Simulation summary

Sr3Nb2O7 (space group I4/mmm)
functional: TASK
calculated band-gap energy: 0.00 eV

Ca2LaAgF8 (space group P4/mmm)
functional: r2SCAN meta-GGA
calculated band-gap energy: 3.94 eV

Ba2ScUO6 (space group Fm-3m)
functional: HSE06 hybrid DFT
calculated band-gap energy: 4.02 eV

rhombohedral HoTaC2 (space group #166)
functional: r2SCAN meta-GGA
remark: 4f levels left out
calculated band-gap energy: 0.00 eV